Q: What does HSE06 give for Si dangling bond (Ge, O, Si back bonds) near the interface in HfO₂/SiO₂/Si₀.₇₅Ge₀.₂₅(001) strained to match Si (0.6 Å into the Si0.75Ge0.25 from interface 1, the upper (001) face of Si0.75Ge0.25 against SiO2, total charge -1, reaction: Si-H + H in a bond of the channel → bare Si + H2) (remark: one path at one site in one model; the bonds that change differ from those named; only one step of a longer route, starting from an intermediate; this method missed its lab check)?
A: The energy of the initial state relative to the neutral dangling bond alone, H2 in the gas and an electron at the conduction edge of Si0.75Ge0.25 is -0.44 eV and the energy of the transition state relative to the neutral dangling bond alone, H2 in the gas and an electron at the conduction edge of Si0.75Ge0.25 is 0.79 eV.